Formula  Space group  Case  Method  Remark  Energy difference ΔE with respect to the R3m phase [meV/atom]
germanium carbide (GeC)  P4$_{2}$/mnm  -  LAK  doubtful: it includes the strain energy of another functional's geometry  84.86
SnHfO3  R3m  started as R3c  PBEsol  -  -0.02
indium monoselenide (InSe)  F$\bar{4}$3m  -  PET-MAD-S 1.6 (machine-learned potential)  doubtful: it includes the strain energy of another functional's geometry  372.2
ordered Mg$_{0.5}$Zn$_{0.5}$S  P$\bar{4}$m2  -  OFR2  -  -2.28
zinc blende magnesium telluride  -  -  BLYP  doubtful: it includes the strain energy of another functional's geometry  -0.25
ordered Cd$_{0.5}$Zn$_{0.5}$Te  P3m1  -  PBEsol+D3(BJ)  -  5.29
aluminum monotelluride (AlTe)  R$\bar{3}$m  relaxed from C2/m  r²SCAN+D3(BJ)  -  1.87
r-boron monosulfide  -  -  RPA@r²SCAN  -  -7.05